crystal & space group & system & functional & result \\
\hline
BaCaSi & P4/nmm, #129 & - & r2SCAN & rms displacement at 298 K (Ba, c) 0.118 Å; rms displacement at 298 K (Ba, perpendicular to c) 0.157 Å; rms displacement at 298 K (Ca, c) 0.123 Å; rms displacement at 298 K (Ca, perpendicular to c) 0.105 Å; rms displacement at 298 K (Si, c) 0.109 Å; rms displacement at 298 K (Si, perpendicular to c) 0.115 Å \\
YInTe$_3$ & Ama2, #40 & - & r2SCAN and r2SCAN+rVV10 & highest polar longitudinal frequency 201 cm-1 \\
Ag$_3$SF & R3, #146 & electrons & HSE06 with spin–orbit coupling & highest power factor over relaxation time (300 K) 2.3 ×10¹⁰ W/(m K² s); highest power factor over relaxation time (600 K) 6.4 ×10¹⁰ W/(m K² s); highest power factor over relaxation time (900 K) 11 ×10¹⁰ W/(m K² s) \\
Nb$_2$O$_5$ (niobium pentoxide) & C2, #5 & electrons & r2SCAN with spin–orbit coupling & Seebeck coefficient at 600 K (doping 1e+18 per cm³) -686 μV/K; Seebeck coefficient at 600 K (doping 1e+19 per cm³) -488 μV/K; Seebeck coefficient at 600 K (doping 1e+20 per cm³) -294 μV/K; Seebeck coefficient at 600 K (doping 1e+21 per cm³) -130 μV/K \\
AgCu$_2$TaSe$_4$ & P-42m, #111 & holes & HSE06 with spin–orbit coupling & Seebeck coefficient at 300 K (doping 1e+18 per cm³) 506 μV/K; Seebeck coefficient at 300 K (doping 1e+19 per cm³) 315 μV/K; Seebeck coefficient at 300 K (doping 1e+20 per cm³) 155 μV/K; Seebeck coefficient at 300 K (doping 1e+21 per cm³) 51 μV/K \\
Cd$_3$ZnSe$_4$ & P-43m, #215 & - & r2SCAN and r2SCAN+rVV10 & electronic permittivity 6.53; ionic permittivity 3.31; refractive index 2.56; birefringence 0.000; reflectance below the gap 0.191; electronic polarisability 33.2 Å³ per formula unit \\
Lu$_2$O$_2$S (lutetium oxysulfide) & P-3m1, #164 & - & r2SCAN & mean phonon frequency (Lu) 134 cm-1; mean phonon frequency (O) 437 cm-1; mean phonon frequency (S) 251 cm-1 \\
Zn$_3$TeS$_2$ & Cc, #9 & at 300 K & r2SCAN & median free path (heat carriers) 220 nm; median speed (heat carriers) 2.3 km/s; median lifetime (heat carriers) 92 ps \\
YZrO$_3$ & C2, #5 & at 300 K & r2SCAN & frequency below which heat is carried in 100 nm grains (50%) 70 cm-1; frequency below which heat is carried in 100 nm grains (90%) 175 cm-1 \\
BiBO$_3$ (bismuth orthoborate) & P2$_1$/c, #14 & - & r2SCAN & rms displacement along one axis at 298 K (Bi) 0.086 Å; rms displacement along one axis at 298 K (B) 0.091 Å; rms displacement along one axis at 298 K (O) 0.113 Å \\
Zn5Se4S & R3m & holes & HSE06 with spin–orbit coupling & Seebeck coefficient at 300 K (doping 1e+18 per cm³) 432 μV/K; Seebeck coefficient at 300 K (doping 1e+19 per cm³) 242 μV/K; Seebeck coefficient at 300 K (doping 1e+20 per cm³) 98 μV/K; Seebeck coefficient at 300 K (doping 1e+21 per cm³) 40 μV/K \\
CaGaF$_5$ & C2/c, #15 & - & r2SCAN & static dielectric constant 6 \\
Ba$_4$Lu$_6$O$_{13}$ & Iba2, #45 & - & r2SCAN & static dielectric constant 17 \\
Mg$_2$SiSe$_4$ & I-42m, #121 & - & r2SCAN and r2SCAN+rVV10 & largest Pockels coefficient 1.71 pm/V; largest n3r 17.0 pm/V; largest n3r over the permittivity along the field 2.42 pm/V \\
Cd$_2$Sn$_2$SbAs$_3$ & C2, #5 & at 300 K & r2SCAN+rVV10 & lattice thermal conductivity 5.4 W/(m K); isotopically pure lattice thermal conductivity 5.5 W/(m K); lattice thermal conductivity in 100 nm grains 2.4 W/(m K); lattice thermal diffusivity 4.0 mm²/s; isochoric heat capacity 1.35 MJ/(m³ K); heat capacity weighted anharmonic linewidth percent of frequency 1.5 \\
BaZnOS (barium zinc oxysulfide) & Cmcm, #63 & - & r2SCAN & rms displacement at 298 K (O, a) 0.122 Å; rms displacement at 298 K (O, b) 0.109 Å; rms displacement at 298 K (O, c) 0.100 Å; rms displacement at 298 K (S, a) 0.078 Å; rms displacement at 298 K (S, b) 0.092 Å; rms displacement at 298 K (S, c) 0.105 Å \\